Ni7Zr2 in C2/m, structure optimized with r2SCAN, axes chosen so that b > c > a by r2SCAN with spin–orbit coupling => ⟨v_F⟩ 2.81 ×10⁵ m/s
Ni4Sc3Si4 in Immm, crystal structure from r²SCAN, cell edges a, b, c in order of increasing length by HSE => ⟨v_F⟩ 4.68 ×10⁵ m/s
RuLaGe in P4/nmm, r2SCAN-optimized geometry by r²SCAN => ⟨v_F⟩ 3.39 ×10⁵ m/s
Rh3Te2 in Cmcm, r2SCAN structure, axes a < c < b by r2SCAN with spin–orbit coupling => ⟨v_F⟩ 4.38 ×10⁵ m/s
InTi2N MAX phase, r2SCAN-optimized geometry by HSE => ⟨v_F⟩ 4.92 ×10⁵ m/s
Sr2GeN2 in Cmce, r2SCAN structure, axes a < b < c by LAK (remark: its Fermi surface is small, so slight doping could change this greatly) => ⟨v_F⟩ 3.24 ×10⁵ m/s
YGe3 in Cmcm, r2SCAN structure, axes c < a < b by r2SCAN with spin–orbit coupling => ⟨v_F⟩ 9.07 ×10⁵ m/s
Cu4Na3S4 in Pbam, r2SCAN-relaxed structure, c < a < b by HSE => ⟨v_F⟩ 5.60 ×10⁵ m/s
Ga3PdSr in Cmcm, r2SCAN-relaxed structure, c < a < b by r²SCAN => ⟨v_F⟩ 7.25 ×10⁵ m/s
epsilon-dititanium nitride in P42/mnm, r2SCAN-optimized geometry by r²SCAN => ⟨v_F⟩ 4.08 ×10⁵ m/s
rock-salt HgTe in Fm-3m, r2SCAN structure by GGA-PBEsol (remark: without dispersion, so weakly bound layers or chains may lie too far apart; the lattice has imaginary phonons at 295 K in one or more functionals) => ⟨v_F⟩ 9.31 ×10⁵ m/s
IrV2B2 in Pnnm, r2SCAN-relaxed structure, c < a < b by r2SCAN with spin–orbit coupling => ⟨v_F⟩ 2.97 ×10⁵ m/s
AlHf3N in Cmcm, structure optimized with r2SCAN, axes chosen so that b > c > a by HSE => ⟨v_F⟩ 5.88 ×10⁵ m/s
ullmannite-type PdSbSe, r2SCAN-optimized geometry by LAK => ⟨v_F⟩ 4.47 ×10⁵ m/s
CsCl-type ZnLu, r2SCAN-optimized geometry by r2SCAN with spin–orbit coupling => ⟨v_F⟩ 5.99 ×10⁵ m/s
Sn2Mo in P6222, r2SCAN-optimized geometry by r²SCAN => ⟨v_F⟩ 3.67 ×10⁵ m/s